{"compound": "bare (111) face of copper", "system": "reaction C4H7O2* + H2 → nPrCOOH + H* at a full inhibitor layer of butanoic acid (bound by nPrCOOH → C4H7O2* + ½ H2; 6.1 per nm²), 1.48 nm² cell, gas at 10 Pa", "method": "transition-state theory on r2SCAN+rVV10", "remark": "this method missed its lab check on layers' densities and losses", "log10 of the rate constant of desorption of the gaseous product in s⁻¹ (250 °C)": 12.9, "log10 of the reaction probability per collision (250 °C)": -8.2}
{"compound": "bare (110) face of tungsten", "system": "reaction Hf(NMe2)4 → Hf(NMe2)3* + NMe2* (Hf(NMe2)4 = tetrakis(dimethylamido)hafnium) at a full inhibitor layer of imidazole (bound by imidazole → C3H3N2* + ½ H2; 6.1 per nm²), less one molecule per cell,, 1.48 nm² cell, gas at 10 Pa", "method": "transition-state theory on rev-vdW-DF2//r2SCAN+rVV10", "remark": "not checked against measurements; the inhibitors move aside, over an unknown barrier; the product can fall back, so it assumes a further step that takes 1 s; with estimated vibrations", "log10 of the net rate per site in s⁻¹, ignoring competing reactions (150 °C)": -36.6, "log10 of the net rate per site in s⁻¹, ignoring competing reactions (250 °C)": -33.4, "log10 of the net rate per site in s⁻¹, ignoring competing reactions (350 °C)": -31.2}
{"compound": "pristine TiC(100)", "system": "Mo(CO)6 adsorbed, 1.21 nm² cell", "method": "optB88-vdW//r2SCAN+rVV10", "remark": "not checked against measurements", "molecular adsorption energy (negative if bound) [eV]": -1.19}
{"compound": "amorphous HfO2 surface with an OH density of 6.7 nm⁻²", "system": "reaction O-H* + Y(MeCp)3 → O-Y(MeCp)2* + MeCpH (Y(MeCp)3 = tris(methylcyclopentadienyl)yttrium), 1.19 nm² cell", "method": "r2SCAN+rVV10", "remark": "this method missed its lab check on barriers; a lower path may exist; one patch of a glass that a learned potential made", "transition-state energy (relative to the separated reactants) [eV]": -0.98}
{"compound": "methylated amorphous SiO2 with 2.8 × 10¹⁴ Si-CH3/cm² and 1.4 × 10¹⁴ OH/cm² (SiOCH model)", "system": "reaction O-H* + Ru(acac)2(CO)2 → O-Ru(acac)(CO)2* + Hacac (Ru(acac)2(CO)2 = bis(acetylacetonato)dicarbonylruthenium) at a full inhibitor layer of (dimethylamino)trimethylsilane (bound by SiMe3(NMe2) + H* → SiC3H9* + C2H7N; 0.7 per nm²), 1.45 nm² cell", "method": "rev-vdW-DF2//r2SCAN+rVV10", "remark": "not checked against measurements; from a constrained structure, not a true saddle; one patch of a glass that a learned potential made; the slab may have a lower form; the top may be a constrained point on the way into the layer", "transition-state energy (relative to the separated reactants) [eV]": 0.86, "shift of the transition-state energy by the inhibitor (inhibited less uninhibited surface, each at its best site) [eV]": 0.48}
{"compound": "bare (0001) face of ruthenium", "system": "reaction [C6H5S]* + Hf(NMe2)4 → NMe2* + [C6H5S]Hf(NMe2)3* (Hf(NMe2)4 = tetrakis(dimethylamido)hafnium) at a full inhibitor layer of benzenethiol (bound by PhSH → C6H5S* + ½ H2; 1.9 per nm²), 1.57 nm² cell", "method": "rev-vdW-DF2//r2SCAN+rVV10", "remark": "not checked against measurements; from a constrained structure, not a true saddle", "transition-state energy (relative to the separated reactants) [eV]": 0.83, "activation barrier (from the adsorbed state) [eV]": 1.56}
{"compound": "amorphous Si3N4 with 4.3 NH2 and 4.3 NH per nm²", "system": "HfCl4 adsorbed on a full inhibitor layer of octylphosphonic acid (bound by OctPO3H2 + NH2* → PC8H18O3* + NH3; 4.3 per nm²), 1.16 nm² cell, gas at 10 Pa", "method": "transition-state theory on ωB97M-V//r2SCAN+rVV10", "remark": "not checked against measurements; one patch of a glass that a learned potential made; the slab has a lower form; with estimated vibrations", "log10 of the equilibrium fractional coverage by the intact molecule, ignoring reactions (250 °C)": -8.1}
{"compound": "pristine TiN(100)", "system": "reaction [C11H19O2]* + Ru(EtCp)2 → EtCp* + [C11H19O2]Ru(EtCp)* (Ru(EtCp)2 = bis(ethylcyclopentadienyl)ruthenium) at a full inhibitor layer of 2,2,6,6-tetramethyl-3,5-heptanedione (enol) (bound by Hthd → C11H19O2* + ½ H2; 1.7 per nm²), less one molecule per cell,, 1.78 nm² cell, gas at 10 Pa", "method": "transition-state theory on rev-vdW-DF2//r2SCAN+rVV10", "remark": "not checked against measurements; from a constrained structure, not a true saddle; its electronic state is in doubt; with estimated vibrations", "log10 of the rate constant of the reaction from the adsorbed state in s⁻¹ (250 °C)": -39.8}
{"compound": "bare (110) face of molybdenum", "system": "reaction CH3O3S* → CH3O2S* + O* at a full inhibitor layer of methanesulfonic acid (bound by MeSO3H → CH3SO3* + ½ H2; 5.9 per nm²), 1.54 nm² cell", "method": "r2SCAN+rVV10", "S-O distance at the transition state (a bond that the reaction breaks) [Å]": 1.92, "lower bound on the transition state's imaginary frequency [cm-1]": 558, "zero-point correction to the activation barrier [eV]": -0.08}
{"compound": "bare cubic TaN(100), distorted versus amorphous SiO2 with 4.1 OH per nm²", "system": "initial uptake of dicarbonyl(cyclopentadienyl)(ethyl)ruthenium with no inhibitor, precursor at 10 Pa", "method": "transition-state theory on optB88-vdW//r2SCAN+rVV10 (no better than guessing on published processes)", "remark": "r2SCAN+rVV10 missed its lab check on sticking probabilities; first steps on ideal surfaces, not a film's selectivity; one patch of a glass that a learned potential made; the slab has a lower form; this approach missed its lab check on selectivity; uptake on SiO2 is rough; uptake on TaN(100) may be too high", "log10 of the uptake rate on TaN(100) over that on SiO2 (150 °C)": 3.1, "log10 of the uptake rate on TaN(100) over that on SiO2 (250 °C)": 3.5, "log10 of the uptake rate on TaN(100) over that on SiO2 (350 °C)": 3.8}
{"compound": "bare (111) face of platinum", "system": "reaction C6H9* + H2O → hexyne + OH* at a full inhibitor layer of 3-hexyne (bound by hexyne → C6H9* + ½ H2; 3.0 per nm²), 1.67 nm² cell, gas at 10 Pa", "method": "transition-state theory on rev-vdW-DF2//r2SCAN+rVV10", "remark": "r2SCAN+rVV10 missed its lab check on layers' densities and losses; the loss may only thin the layer", "log10 of the net rate per site in s⁻¹, ignoring competing reactions (150 °C)": -17.6, "log10 of the net rate per site in s⁻¹, ignoring competing reactions (250 °C)": -13.3, "log10 of the net rate per site in s⁻¹, ignoring competing reactions (350 °C)": -11.0, "log10 of the net rate per site in s⁻¹, ignoring competing reactions (450 °C)": -9.3}
{"compound": "bare amorphous Al2O3", "system": "tricarbonyl(trimethylenemethane)ruthenium adsorbed on a full inhibitor layer of (dimethylamino)trimethylsilane (bound by SiMe3(NMe2) → SiC4H12N* + CH3*; 0.9 per nm²), 1.11 nm² cell, gas at 10 Pa", "method": "transition-state theory on optB88-vdW//r2SCAN+rVV10", "remark": "not checked against measurements; one patch of a glass that a learned potential made; with estimated vibrations", "log10 of the equilibrium fractional coverage by the intact molecule, ignoring reactions (250 °C)": -3.9}
{"compound": "Ge(100) (2×1) reconstructed surface with every dimer atom capped by one H", "system": "reaction B2H6 → B2H5* + H* (with further changes of bonds), 1.28 nm² cell", "method": "r2SCAN+rVV10", "remark": "this method missed its lab check on barriers; a lower path may exist", "activation barrier (from the adsorbed state) [eV]": 2.96, "transition-state energy (relative to the separated reactants) [eV]": 2.76}
{"compound": "bare (0001) face of cobalt", "system": "reaction MoCl5 → MoCl4* + Cl* at a full inhibitor layer of trimethoxy(propyl)silane (bound by Si(nPr)(OMe)3 → SiC6H15O3* + ½ H2; 1.4 per nm²), 1.47 nm² cell, gas at 10 Pa", "method": "transition-state theory on r2SCAN+rVV10", "remark": "not checked against measurements; with estimated vibrations", "log10 of the prefactor of the reaction from the adsorbed state in s⁻¹ (400 °C)": 13.2}
{"compound": "bare (111) face of iridium", "system": "reaction MoO2Cl2 → MoO2Cl* + Cl* at a full inhibitor layer of (dimethylamino)trimethylsilane (bound by SiMe3(NMe2) → SiC5H14N* + ½ H2; 1.9 per nm²), less one molecule per cell,, 1.59 nm² cell, gas at 10 Pa", "method": "transition-state theory on r2SCAN+rVV10", "remark": "not checked against measurements; with estimated vibrations", "Arrhenius activation energy of the reaction from the adsorbed state (400 °C) [eV]": 0.03, "log10 of the prefactor of the reaction from the adsorbed state in s⁻¹ (400 °C)": 13.2, "log10 of the rate constant of the reaction from the adsorbed state in s⁻¹ (400 °C)": 13.0, "log10 of the reverse rate constant in s⁻¹ (400 °C)": 11.4, "log10 of the forward rate per site in s⁻¹, ignoring the reverse reaction (400 °C)": 4.2}
{"compound": "OH/H-terminated Si0.5Ge0.5(100) (Si-OH and Ge-H on every dimer, alternating from side to side along the row)", "system": "tricarbonyl(trimethylenemethane)ruthenium adsorbed on a full inhibitor layer of (dimethylamino)trimethylsilane (bound by SiMe3(NMe2) + H* → SiC3H9* + C2H7N; 3.3 per nm²), 1.22 nm² cell, gas at 10 Pa", "method": "transition-state theory on rev-vdW-DF2//r2SCAN+rVV10", "remark": "not checked against measurements; one random arrangement of the alloy; with estimated vibrations", "log10 of the equilibrium fractional coverage by the intact molecule, ignoring reactions (250 °C)": -10.5}
{"compound": "amorphous TiO2 surface with an OH density of 4.1 nm⁻²", "system": "reaction Ru(cymene)(chd) → Ru(cymene)* + chd (Ru(cymene)(chd) = (1,3-cyclohexadiene)(p-cymene)ruthenium), 1.46 nm² cell, gas at 10 Pa", "method": "transition-state theory on r2SCAN+rVV10", "remark": "this method missed its lab check on sticking probabilities; a higher saddle may lie on the way; a lower path may exist; a spin crossing wasn't calculated; one patch of a glass that a learned potential made; the saddle covers only part of the step", "Arrhenius activation energy of the reaction from the adsorbed state (250 °C) [eV]": 1.69, "log10 of the prefactor of the reaction from the adsorbed state in s⁻¹ (250 °C)": 13.8, "log10 of the rate constant of the reaction from the adsorbed state in s⁻¹ (250 °C)": -2.5, "log10 of the reverse rate constant in s⁻¹ (250 °C)": 8.4, "log10 of the reaction probability per collision (250 °C)": -10.0}
{"compound": "hydroxylated (0001) face of hexagonal La2O3 at an areal OH density of 10.0 nm⁻²", "system": "reaction O-H* + Ru(dmbd)(CO)3 → O-Ru(CO)3(dmbd·H)* (Ru(dmbd)(CO)3 = tricarbonyl(2,3-dimethylbutadiene)ruthenium), 1.20 nm² cell, gas at 10 Pa", "method": "transition-state theory on HSE06-D3(BJ)//r2SCAN+rVV10", "remark": "r2SCAN+rVV10 missed its lab check on sticking probabilities; a lower path may exist; other bonds change too; the product can fall back, so it assumes a further step that takes 1 s; the slab has a lower form; the surface has many forms, and lower ones may exist; with estimated vibrations", "log10 of the net rate per site in s⁻¹, ignoring competing reactions (150 °C)": -21.3, "log10 of the net rate per site in s⁻¹, ignoring competing reactions (250 °C)": -20.4, "log10 of the net rate per site in s⁻¹, ignoring competing reactions (350 °C)": -19.8, "log10 of the net rate per site in s⁻¹, ignoring competing reactions (450 °C)": -19.4}
{"compound": "product state of O-H* + Ru(EtCp)(NC4H4) → O-Ru(EtCp)* + pyrrole on a-Ta2O5 at 4.7 OH nm⁻²", "system": "H2 adsorbed, 1.27 nm² cell, gas at 10 Pa", "method": "transition-state theory on ωB97M-V//r2SCAN+rVV10", "remark": "not checked against measurements; one patch of a glass that a learned potential made; the slab has a lower form", "log10 of the equilibrium fractional coverage by the intact molecule, ignoring reactions (250 °C)": -6.8}